SnGe7 [Cm] / GFN1-xTB (tight binding) / electronic density of states near the Fermi level (within about 0.2 eV): 0.024 states/eV per atom
TaSi3C2Ge2 [Cmm2], 5 GPa / GFN1-xTB (tight binding) / electronic density of states near the Fermi level (within about 0.2 eV): 0.551 states/eV per atom
RuMn3Se8 [R-3] / GGA-PBEsol / electronic density of states near the Fermi level (within about 0.4 eV): 0.577 states/eV per atom / spin polarisation in the vicinity of the Fermi level: -85.80 % / highest spin moment of any atom: 1.196 μ_B
CuGaOS [P3m1] / GGA-PBEsol / heat of formation: -0.75 eV/atom